Ru2Si (Pnma) / PBE / calculated VBM–CBM gap: 0.00 eV
potassium manganese chromium fluoride (K2MnCrF7) (Imma, no. 74) / PBE+U / formation energy per atom: -3.11 eV/atom
CdMgSTe (R3m, no. 160) / PBEsol / average volume per atom: 28.3 Å3/atom
Rb4Br3Cl (Im-3m) / WC / conduction-band effective mass: 0.31 m₀
rubidium gallium chromium oxide (RbGaCrO4) (Imm2, no. 44) / PBE+U / magnetic moment: 0.29 Bohr magnetons per atom
iron oxide (Fe2O3) (R-3c, no. 167), +1.5% biaxial strain parallel to (10-10), zero out-of-plane strain / PBEsol / mean nearest-neighbour (NN) spacing: 1.888 Å / minimum distance from O to its nearest neighbors: 1.884 Å / largest O–ligand distance in the first coordination shell: 1.962 Å
manganese platinum gold antimonide (Mn3PtAu2Sb3) (P3m1, no. 156) / r2SCAN / density of states within about 0.2 eV of the Fermi energy: 0.149 states/eV per atom / spin polarization near the Fermi level: 91.35 % / max. atomic spin moment m_s: 4.343 μ_B
RuFeTe4 (P2/m), +2% uniaxial strain along [010] / MACE-MPA-0 (machine-learned potential) (remark: without LO-TO splitting) / highest Γ-point phonon frequency: 237 cm⁻¹